H-covered Si(001)-2×1, band of the twist of SiH2 bonded to two Si (one mode per cell) at the reacting site before the step H* + H* → H2(g) (with both atoms from the first of two neighbouring top atoms that aren't dimerised (SiH-H and GeH-H); each site atom also has an outer H), 2.4 nm² cell by PBEsol => ν̃_harm 577 cm^-1
amorphous SiO2 surface model (OH coverage = 4.1 nm⁻²), band of the rock of CH3 bonded to C (mixed with the rock of CH3 bonded to N; the 2nd highest in wavenumber of 4 such; 4 modes per cell) at the reacting site after the step O-H* + Hf(NEtMe)4 → O-Hf(NEtMe)3* + HNEtMe, 1.5 nm² surface cell by rev-vdW-DF2 (remark: such values missed their lab check in r2SCAN+rVV10; one small patch, and a learned potential made the glass; the product may have lower forms) => intensity-weighted ⟨ν̃_harm⟩ 1050 cm^-1